crystal & space group & system & theory & remark & result \\
\hline
ordered AlP0.5As0.5 & #6 & [010] axis strained by +1.6%, remaining dimensions unchanged & GFN1-xTB (tight binding) & - & energy relative to the unstrained cell 1.991 meV/atom; uniaxial stress, positive in tension 1.824 GPa \\
carbon (C) & #227 & ε_biax = +3% in the (110) plane, all other strains zero & PBEsol+D3(BJ) & - & energy relative to the unstrained cell 36.37 meV/atom; mean in-plane stress, positive in tension 33.91 GPa \\
PdCo & #166 & ε_biax = -2.25% in the (0001) plane, all other strains zero & MACE-MPA-0 (machine-learned potential) & not the ground state & energy relative to the unstrained cell 20.04 meV/atom; mean in-plane stress, positive in tension -11.39 GPa \\
ordered InP0.2As0.8 & #119 & ε_[110] = -1.5%, uniaxial & GFN1-xTB (tight binding) & - & energy relative to the unstrained cell 0.569 meV/atom; uniaxial stress, positive in tension -0.411 GPa \\